DFT results

Q: What does rev-vdW-DF2 give for Au_6 adsorbed on TMS-functionalized α-cristobalite SiO$_2$(101) (2.4 O-TMS and 2.4 OH groups per nm²) (lowest-energy geometry found, no chemical reaction with the support) (remark: the same calculation in r2SCAN+rVV10 missed its lab check; may include a change of the surface itself; an atom lies within the surface)?
A: The E/atom above the bulk metal is 1.21 eV, the average energy per atom needed to remove all atoms of the cluster from the surface to vacuum as free atoms is 2.16 eV, the energy to split into supported clusters of 4 and 2 atoms is 1.49 eV and the energy to split into supported clusters of 3 and 3 atoms is 3.18 eV.

Task: estimate the rev-vdW-DF2 result for 3-atom Ru cluster on Cl-covered Si(100)-(2×1), each dimer atom bearing one Cl (lowest-energy isomer located, incl. any surface reaction) (remark: the same calculation in r2SCAN+rVV10 missed its lab check; may include a change of the surface itself; an atom lies within the surface; it reacts with the surface, and a lower structure may well be missing).
Answer: E/atom above the bulk metal 1.09 eV

Q: What does r²SCAN+rVV10 give for a supported Mo_6 cluster on bare IrO$_2$(110) (lowest-energy geometry found, no chemical reaction with the support) (remark: this method missed its lab check; a larger cell may hold a lower, longer shape; rests on an intact structure that is metastable against reacting with the surface; the thin slab distorts)?
A: The E/atom above the bulk metal is 0.71 eV, the average energy per atom needed to remove all atoms of the cluster from the surface to vacuum as free atoms is 5.27 eV, the energy to split into supported clusters of 4 and 2 atoms is -0.84 eV and the energy to split into supported clusters of 3 and 3 atoms is -0.85 eV.